{"compound": "Sc3Ru2In3", "space_group": "P-62m", "method": "PBEsol", "DOS within ~0.4 eV of EF [states/eV per atom]": 0.693}
{"compound": "rhombohedral Ti2Al2Hf2C5", "space_group": "R-3m", "system": "O substitutional on C (5-fold site), 1 in 15", "method": "r²SCAN", "DOS within ~0.4 eV of EF [states/eV per atom]": 0.328}
{"compound": "tetragonal BaAuZn2Ge", "space_group": "I4mm", "system": "neutral Zn antisite on the Ge site, 25-atom cell", "method": "HSE12", "DOS within ~0.4 eV of EF [states/eV per atom]": 0.299}
{"compound": "tetragonal Sc2TiSnN", "space_group": "P4/mmm", "system": "Fe substitutional on Sn, 12.5% Fe", "method": "r²SCAN", "remark": "doubtful: the cells may be in different spin or electronic states, so their differences needn't come from the stated change", "DOS within ~0.4 eV of EF [states/eV per atom]": 0.607}
{"compound": "tetragonal La2RhPt3Si4", "space_group": "P-4m2", "system": "Ni substitutional on Si (site 3 of 3), 6.25% Ni", "method": "r²SCAN", "remark": "doubtful: the average over energy may be far from the value at the Fermi level itself, and can even change the other way", "DOS within ~0.4 eV of EF [states/eV per atom]": 0.482}
{"compound": "hexagonal SrPtCu4", "space_group": "P-6m2", "system": "Eu substitutional on Sr, 1 in 6", "method": "PBEsol", "DOS within ~0.4 eV of EF [states/eV per atom]": 0.513, "spin polarization near the Fermi level [%]": 42.93, "net spin magnetic moment per cell [μ_B]": 6.905, "maximum site-projected spin moment [μ_B]": 6.644}
{"compound": "EuGe2-type barium disilicide", "system": "Na substitutional on Ba, 11.1% Na", "method": "vdW-DF3-opt2", "DOS within ~0.4 eV of EF [states/eV per atom]": 0.303}
{"compound": "UGeTe", "space_group": "I4/mmm", "system": "neutral Ge-on-Te antisite, 30-atom cell", "method": "PBEsol", "DOS within ~0.4 eV of EF [states/eV per atom]": 2.076, "spin polarization near the Fermi level [%]": 69.38, "net spin magnetic moment per cell [μ_B]": 17.16, "maximum site-projected spin moment [μ_B]": 1.663}
{"compound": "Rh5AuIn4", "space_group": "P4/mmm", "system": "neutral Au vacancy, 40-atom cell", "method": "PBEsol", "DOS within ~0.4 eV of EF [states/eV per atom]": 0.584}
{"compound": "tetragonal MoMnNi14", "space_group": "P4/mmm", "system": "Co substitutional on Ni (site 1 of 5), 1 in 28", "method": "r²SCAN", "DOS within ~0.4 eV of EF [states/eV per atom]": 0.973, "spin polarization near the Fermi level [%]": -50.11, "net spin magnetic moment per cell [μ_B]": 24.18, "maximum site-projected spin moment [μ_B]": 3.782}
{"compound": "TaCuGe2", "space_group": "P4/nmm", "system": "neutral Ge vacancy (next to 4 Cu and 4 Ta), 32-atom cell", "method": "rev-vdW-DF2", "DOS within ~0.4 eV of EF [states/eV per atom]": 0.287}
{"compound": "tetragonal Ni3CuAl2", "space_group": "P4/mmm", "system": "neutral Ni antisite on the Cu site, 24-atom cell", "method": "WC", "remark": "doubtful: the average over energy may be far from the value at the Fermi level itself, and can even change the other way", "DOS within ~0.4 eV of EF [states/eV per atom]": 0.578}
{"compound": "tetragonal ScFe4Ga4Al4", "space_group": "I4/mmm", "system": "Tl substitutional on Al, 6.25% Tl", "method": "PBEsol", "DOS within ~0.4 eV of EF [states/eV per atom]": 0.577, "spin polarization near the Fermi level [%]": -26.63, "net spin magnetic moment per cell [μ_B]": 21.1, "maximum site-projected spin moment [μ_B]": 1.501}
{"compound": "TiTa2Nb3C3", "space_group": "R3", "method": "OFR2", "DOS within ~0.4 eV of EF [states/eV per atom]": 0.551}
{"compound": "orthorhombic Ba2PdAuAl4", "space_group": "Amm2", "method": "PBEsol", "DOS within ~0.4 eV of EF [states/eV per atom]": 0.516}
{"compound": "orthorhombic La2Au4Ga3Si", "space_group": "C222", "system": "Cu substitutional on Au (site 1 of 3), 1 in 12", "method": "PBEsol", "remark": "doubtful: it relaxed to a cell whose proportions differ from the given one's by over 8%", "DOS within ~0.4 eV of EF [states/eV per atom]": 0.503}
{"compound": "Y15ScSi16", "space_group": "Fmm2", "method": "HSE12s", "DOS within ~0.4 eV of EF [states/eV per atom]": 0.433}
{"compound": "triclinic Zr2Mo2C3", "space_group": "P-1", "system": "Cl substitutional on C (next to 3 Mo and 3 Zr), 1 in 15", "method": "HISS", "DOS within ~0.4 eV of EF [states/eV per atom]": 0.300}
{"compound": "tetragonal Sr2Pd3AlSi4", "space_group": "P-4m2", "system": "neutral Al self-interstitial, 30-atom cell", "method": "r²SCAN", "DOS within ~0.4 eV of EF [states/eV per atom]": 0.316}
{"compound": "rhombohedral WSi4C5", "space_group": "R3m", "method": "r2SCAN+rVV10", "DOS within ~0.4 eV of EF [states/eV per atom]": 0.194}
{"compound": "SrCaBi6", "space_group": "P4/mmm", "system": "In substituting for Bi (next to 8 Bi and 4 Sr), 1 in 24", "method": "HISS", "remark": "doubtful", "DOS within ~0.4 eV of EF [states/eV per atom]": 0.435}
{"compound": "Pd8SbP2", "space_group": "C2/m", "system": "Ag substituting for Pd (site 3 of 3), 6.25% Ag", "method": "r²SCAN", "DOS within ~0.4 eV of EF [states/eV per atom]": 0.360}
{"compound": "RhPd2In4", "space_group": "I4/mmm", "system": "neutral Pd-on-In antisite, 28-atom cell", "method": "r²SCAN", "DOS within ~0.4 eV of EF [states/eV per atom]": 0.427}
{"compound": "hexagonal TiWCo4", "space_group": "P-6m2", "method": "r²SCAN", "DOS within ~0.4 eV of EF [states/eV per atom]": 1.121, "spin polarization near the Fermi level [%]": -28.09, "maximum site-projected spin moment [μ_B]": 1.765}